crystal & symmetry & functional & remark & ΔH$_{mix}$ relative to Sr$_3$ZnTa$_2$O$_9$ (P$\bar{3}$m1) and Sr$_3$ZnNb$_2$O$_9$ (P$\bar{3}$m1) [meV per atom] \\
\hline
Sr$_3$ZnTaNbO$_9$ & #156 & SCAN+rVV10 & doubtful: it includes the strain energy of another functional's geometry & -0.043 \\